Simulation summary

Crystal, Symmetry, Case, Theory, "Shortest Ga-Sb distance (among the unstrained crystal's neighbours, at the highest stress) [Å]", "Longest Ga-Sb distance (among the unstrained crystal's neighbours, at the highest stress) [Å]"
gallium(III) antimonide, F4̄3m, pure shear stress on the (001) plane in the [100] direction, r²SCAN, 2.62, 2.77